1. gaseous Ru(CO)2(PF3)⁻, doublet, anion of: dicarbonyl(trifluorophosphine)ruthenium: ωB97X-D3(BJ) zero point energy (ZPE) 0.702 eV
2. TiN (100) (bare starting surface, added fluorine coverage 2.8 nm⁻²), recoil ejection of F from the surface, kick along the outward normal to the F atom, which has 1 F-Ti bond to the surface and is outermost, 0.71 nm² cell at 0 K: PBEsol on r2SCAN geometries (remark: not checked against measurements) unrelaxed removal energy of neutral F (all atoms fixed) 6.26 eV
3. 3C-SiC (No. 216), Nb_C: r2SCAN with HSE06 band edges (remark: less sure for a partly filled d or f shell; an unsure finite-size correction; a charge may not be stable) E(+3/+2) - E_VBM 0.67 eV, E_CBM - E(+3/+2) 1.56 eV
4. the gas-phase dissociation SH(NMe2)⁻ (in loosely held pieces) → SH + NMe2⁻: ωB97M-V//ωB97X-D3(BJ) (remark: not checked against measurements) dissociation energy (T = 0 K) 2.19 eV
5. aqueous conversion of [Cu(H₂O)₄]⁺ and C₂H₃N into [Cu(C₂H₃N)(H₂O)₃]⁺ and H₂O, ligand, in any protonation state: acetonitrile: ωB97M-V/C-PCM//B3LYP-D4 with no outer waters (remark: the same calculation in ωB97M-V/SMD missed its lab check) lg K for complex formation at 25 °C 3.1
6. isolated neutral Xe–La diatomic system, lowest electronic state found, head-on collision, by centre-of-mass energy: scalar-relativistic MP2 (remark: not checked against measurements) minimum approach distance at an energy of 1 eV 2.756 Å, minimum approach distance at an energy of 3 eV 2.447 Å, minimum approach distance at an energy of 10 eV 2.079 Å, minimum approach distance at an energy of 30 eV 1.747 Å, minimum approach distance at an energy of 1000 eV 0.753 Å, minimum approach distance at an energy of 3000 eV 0.539 Å
7. SiH₄ surface species on a Mo₃Si(110) slab with silicon termination: rev-vdW-DF2 ΔE_ZPE upon adsorption 0.05 eV, net QTAIM charge on the adsorbate -0.34 e, ΔWF on adsorption, 1.35 nm² per adsorbate -0.01 eV, maximum harmonic vibrational wavenumber of the adsorbate 2085 1/cm
8. bare Ru(0001), reaction Hf(NMe2)4 → Hf(NMe2)3* + NMe2* (Hf(NMe2)4 = tetrakis(dimethylamido)hafnium) at a full inhibitor layer of methoxytrimethylsilane (bound by SiMe3(OMe) → SiC4H11O* + ½ H2; 2.5 per nm²), 1.57 nm² cell, gas at 10 Pa: transition-state theory on optB88-vdW//r2SCAN+rVV10 (remark: not checked against measurements; from a constrained structure, not a true saddle; the inhibitors move aside, over an unknown barrier; the product can fall back, so it assumes a further step that takes 1 s; with estimated vibrations) log₁₀ of the net reaction rate per surface site (s⁻¹) at 150 °C, side reactions ignored -16.2, log₁₀ of the net reaction rate per surface site (s⁻¹) at 250 °C, side reactions ignored -16.9, log₁₀ of the net reaction rate per surface site (s⁻¹) at 350 °C, side reactions ignored -17.4
9. decomposition of chemisorbed or physisorbed CH₃C(N)NH₂ to surface-bound CH₃C(N)NH and H on Al/Co-terminated CoAl(110): harmonic transition-state theory on optB88-vdW//rev-vdW-DF2 (remark: the same calculation in rev-vdW-DF2 missed its lab check on barriers) 200 °C forward rate constant, log10(k/s⁻¹) 4.5, 300 °C forward rate constant, log10(k/s⁻¹) 6.0, 400 °C forward rate constant, log10(k/s⁻¹) 7.1, log10(k_rev/s⁻¹) at 300 °C, per site at unit coverages 1.8
10. low-density amorphous structure of InGaZnO₄ at 5.53 grams per cubic centimetre, H atom (of a hydroxyl; nearest O at 0.993 and 1.74 Å; its O has Zn at 2.09 Å (which has 4 O), Ga at 2.11 Å (5 O), In at 2.15 Å (5 O)) at interstitial H (charge +1; as a hydroxyl; nearest metals Zn at 2.5 Å, In at 2.6 Å, Zn at 2.6 Å, Ga at 2.7 Å and Zn at 2.9 Å): HSE06 on r2SCAN geometries (remark: such values missed their lab check, which had only other elements; a learned potential made the glass; the structure isn't a minimum in HSE06; includes a lasting rearrangement of the glass) ²H quadrupole coupling C_Q (eQV_zz/h) 0.216 MHz, EFG asymmetry parameter η 0.08
11. non-crystalline In–Ga–Zn oxide with [In]:[Ga]:[Zn] = 1:4:1, O atom (bonded to 3 Ga; 3.44 Å from the defect) at an O vacancy holding one H (charge -1; as H on metal; the missing O was bonded to 3 Ga; nearest metals Ga at 1.8 Å, Ga at 2.2 Å, Ga at 2.4 Å, Ga at 2.8 Å and Zn at 3.2 Å): LAK on r2SCAN geometries (remark: such values missed their lab check; a learned potential made the glass; it may ionize in a larger cell; metals trap two of the electrons, and in HSE06 such forms are almost never as stable as charge +1) ¹⁷O NMR quadrupolar coupling parameter C_Q 4.46 MHz
12. amorphous Al₂O₃ with 7.2 OH/nm², bis(ethylbenzene)molybdenum adsorbed on a full inhibitor layer of (dimethylamino)trimethylsilane (bound by SiMe3(NMe2) + H* → SiC3H9* + C2H7N; 2.7 per nm²), 1.11 nm² cell: r2SCAN+rVV10 (remark: not checked against measurements; crowded by its periodic images; one patch of a glass that a learned potential made; the slab has a lower form) molecular adsorption energy, E(surface + molecule) − E(surface) − E(molecule) -0.84 eV